Computed values

Crystal & Space group & Method & a [Å] & Unit cell dimension b [Å] & Lattice parameter c [Å] & Density [g/cm^3] & Average nearest-neighbour interatomic distance [Å] & Average distance between Cu and its 12 nearest neighbours [Å] \\
\hline
Ag1 Cu5 Pt4 & #47 & DFT-r2SCAN & 2.762 & 3.560 & 13.88 & 14.67 & 2.633 & 2.688 \\